Computed values

At the HISS level, a near-interface Ge dangling bond with two Si and one Ge back-bonds at SiO2 on strain-relaxed Si0.5Ge0.5(001) (0.9 Å into the Si0.5Ge0.5 from interface 1, total charge 0, reaction: Ge-H + HF → Ge-F + H2) (remark: one path at one site in one model; not checked against measurements) shows an E_rel of the initial state (ref. charge-neutral passivated site alone and free HF) of -0.13 eV, a TS energy vs. isolated neutral passivated site + HF(g) of 1.94 eV, a relative energy of the final state (zero = neutral passivated site alone + HF gas) of 0.86 eV and a reaction energy at infinite separation of reactants and products of -0.17 eV.

At the RPBE level, a Ga dangling bond (backed by three N) near the interface of HfO2 on GaN(0001) (0.7 Å into the GaN from interface 1, the Ga face, (0001), of GaN against HfO2, total charge 0, reaction: Ga-H + HF → Ga-F + H2) (remark: one path at one site in one model; not checked against measurements) shows an E_rel of the initial state (ref. charge-neutral passivated site alone and free HF) of 0.62 eV, a TS energy vs. isolated neutral passivated site + HF(g) of 1.25 eV, a relative energy of the final state (zero = neutral passivated site alone + HF gas) of 0.18 eV and a reaction energy at infinite separation of reactants and products of -0.75 eV.